With r2SCAN+rVV10, we obtain for a top Ti atom (originally bonded to 5 O) carrying 2 acnac (the surface has 2 H on its O atoms; acnac = 4-iminopent-2-en-2-olate) on bare rutile TiO2(110) (1.15 nm² cell) (remark: a state may be metastable; crowded by its periodic images; sensitive to the slab's thickness) a net Bader charge on the Ti atom of 2.32 e, a total Bader charge on the ligands of -0.98 e, an outward displacement Δz of the titanium atom of 2.82 Å, a bond length from the Ti atom to its nearest bonded surface atom of 1.90 Å and a remaining surface coordination of the Ti atom, ligands excluded of 2.
Calculations on titanium at the copper position (Ti_Cu) in Cu2O (space group Pn-3m) with r²SCAN yield a Q_Bader(Ti), q = 0 of 1.64 e.